DFT results

formula, space group, method, remark, result, measured
orthorhombic CoTeI, Pmmn, r2SCAN+rVV10, the magnetic order is undecided, largest atomic moment 0.54 μB; magnetisation 0.00 T; size of the spin polarisation at Fermi level 0.0 %; lead of parallel spins over the best other order -3 meV per magnetic atom, -
tetragonal intermetallic YCo12, I4/mmm, DFT (r2SCAN), -, largest atomic moment 1.97 μB; magnetisation 1.55 T; size of the spin polarisation at Fermi level 63 %; lead of parallel spins over the best other order 139 meV per magnetic atom, -
TiVMn, Cmcm, DFT (r2SCAN), -, largest atomic moment 2.41 μB; magnetisation 0.09 T; size of the spin polarisation at Fermi level 6 %, -
cubic Ba2CrUO6 (barium chromium uranium oxide), Fm-3m, DFT (r2SCAN), -, largest atomic moment 2.41 μB; magnetisation 0.00 T; lead of parallel spins over the best other order -2 meV per magnetic atom, -
cubic Fe3AuN (iron gold nitride), Pm-3m, DFT (r2SCAN), -, largest atomic moment 2.58 μB; magnetisation 1.62 T; size of the spin polarisation at Fermi level 71 %; lead of parallel spins over the best other order 14 meV per magnetic atom, -
tetragonal Nb4Co8Al3Si (niobium cobalt aluminum silicide), P4/mmm, DFT (r2SCAN), -, largest atomic moment 1.27 μB; magnetisation 0.51 T; size of the spin polarisation at Fermi level 99 %; lead of parallel spins over the best other order 76 meV per magnetic atom, -
tetragonal RbO2, I4/mmm, DFT (r2SCAN), -, largest atomic moment 0.31 μB, -
orthorhombic BaMn2S3 (barium manganese sulfide), Cmcm, DFT-PBE, -, largest atomic moment 3.17 μB; magnetisation 0.00 T; lead of parallel spins over the best other order -445 meV per magnetic atom, -
CsCrF5, Immm, r2SCAN+U, -, largest atomic moment 1.60 μB; magnetisation 0.00 T; lead of parallel spins over the best other order -7 meV per magnetic atom, -
monoclinic CuPdTi2Se4 (copper palladium titanium selenide), C2/m, r2SCAN+rVV10, the magnetic order is undecided, largest atomic moment 0.46 μB; magnetisation 0.07 T; size of the spin polarisation at Fermi level 74 %; lead of parallel spins over the best other order 3 meV per magnetic atom, -
cubic TbCoH3 (terbium cobalt hydride), Pm-3m, DFT-PBE, 4f moments left out, largest atomic moment 0.46 μB; magnetisation 0.00 T; size of the spin polarisation at Fermi level 0.0 %; lead of parallel spins over the best other order -7 meV per magnetic atom, -
orthorhombic Mn2SnO4 (manganese tin oxide), Imma, r2SCAN+U, -, largest atomic moment 4.23 μB; magnetisation 0.00 T; lead of parallel spins over the best other order -35 meV per magnetic atom, "Mn2SnO4 (spinel, Fd-3m): saturation moment per atom 0.05 μB"
orthorhombic intermetallic BaLaIn4, Pmma, DFT (r2SCAN), -, largest atomic moment 0.23 μB; magnetisation 0.05 T; size of the spin polarisation at Fermi level 16 %; lead of parallel spins over the best other order 11 meV per magnetic atom, -
hexagonal intermetallic NiIr, P63/mmc, DFT (r2SCAN), -, largest atomic moment 0.92 μB; magnetisation 0.66 T; size of the spin polarisation at Fermi level 27 %; lead of parallel spins over the best other order 35.6 meV per magnetic atom, -
orthorhombic intermetallic MnFePt2, Pmmm, DFT-PBE, -, largest atomic moment 3.56 μB; magnetisation 0.00 T; size of the spin polarisation at Fermi level 0.0 %; lead of parallel spins over the best other order -193 meV per magnetic atom, -
rhombohedral RbYbSe2 (rubidium ytterbium selenide), R-3m, r2SCAN+rVV10, -, largest atomic moment 0.68 μB; magnetisation 0.00 T; size of the spin polarisation at Fermi level 0.0 %; lead of parallel spins over the best other order -3 meV per magnetic atom, -
Cs3Tl4Fe2F11, I4/mmm, r2SCAN+U, the magnetic order is undecided, largest atomic moment 3.45 μB; magnetisation 0.00 T, -
monoclinic RbBaGdH6 (rubidium barium gadolinium hydride), Cc, DFT (r2SCAN), -, largest atomic moment 6.85 μB; magnetisation 0.00 T; lead of parallel spins over the best other order -3 meV per magnetic atom, -
triclinic K5V10O4F17, P1, r2SCAN+U, -, largest atomic moment 2.25 μB; magnetisation 0.00 T, -
CuVBr4, P2/c, r2SCAN+U+rVV10, -, largest atomic moment 1.94 μB; magnetisation 0.15 T; lead of parallel spins over the best other order 1.4 meV per magnetic atom, -
Fe2WN3, P-6m2, DFT (r2SCAN), -, largest atomic moment 3.21 μB; magnetisation 0.00 T; size of the spin polarisation at Fermi level 0.0 %; lead of parallel spins over the best other order -173.8 meV per magnetic atom, -
Ba2EuBiO6, Fm-3m, r2SCAN+rVV10, -, largest atomic moment 5.88 μB; magnetisation 0.43 T; lead of parallel spins over the best other order 3 meV per magnetic atom, -
tetragonal Gd2O2Te, I4/mmm, DFT (r2SCAN), -, largest atomic moment 6.85 μB; magnetisation 0.00 T; lead of parallel spins over the best other order -5 meV per magnetic atom, -
orthorhombic Cs3FeCl5 (cesium iron chloride), Cmcm, r2SCAN+U+rVV10, -, largest atomic moment 3.56 μB; magnetisation 0.00 T; lead of parallel spins over the best other order -2 meV per magnetic atom, -
triclinic K5Mo11O31 (potassium molybdenum oxide), P1, r2SCAN+U, the magnetic order is undecided, largest atomic moment 0.93 μB; magnetisation 0.09 T; size of the spin polarisation at Fermi level 17 %, -
rhombohedral Rb2Eu(CO3)2, R-3m, DFT (r2SCAN), the magnetic order is undecided, largest atomic moment 6.74 μB; magnetisation 0.47 T; lead of parallel spins over the best other order 0.0 meV per magnetic atom, -
GdPd, Pm-3m, DFT (r2SCAN), -, largest atomic moment 7.12 μB; magnetisation 0.00 T; size of the spin polarisation at Fermi level 0.0 %; lead of parallel spins over the best other order -5 meV per magnetic atom, "GdPd (CrB type, Cmcm): saturation magnetisation 2.02 T (polycrystal, 3.95 K, vibrating sample magnetometer)"
hexagonal CeAuSb (cerium gold antimonide), P63/mmc, DFT (r2SCAN), -, largest atomic moment 1.07 μB; size of the spin polarisation at Fermi level 0.0 %, -
triclinic BaGdMo2O6 (barium gadolinium molybdenum oxide), P-1, r2SCAN+U, -, largest atomic moment 6.87 μB; magnetisation 0.53 T; lead of parallel spins over the best other order -46 meV per magnetic atom, -
monoclinic La2NiNpO6 (lanthanum nickel neptunium oxide), P21/c, DFT (r2SCAN), -, largest atomic moment 2.55 μB; magnetisation 0.00 T; lead of parallel spins over the best other order -2 meV per magnetic atom, -
SrFe2AsN, Cmcm, DFT (r2SCAN), -, largest atomic moment 2.61 μB; magnetisation 0.00 T; size of the spin polarisation at Fermi level 0.0 %; lead of parallel spins over the best other order -357 meV per magnetic atom, -
tetragonal NiPdF4 (nickel palladium fluoride), I-4m2, r2SCAN+U, -, largest atomic moment 1.75 μB; magnetisation 0.00 T; lead of parallel spins over the best other order -70 meV per magnetic atom, -